SOGGA run on Pd5Cu4 (I4/mmm, no. 139) (remark: doubtful: it includes the strain energy of another functional's geometry) finished: ΔEf = -0.1 eV atom⁻¹
HSE06+D3 run on GaSe2 (P-1, no. 2) finished: volume = 27 Å3/atom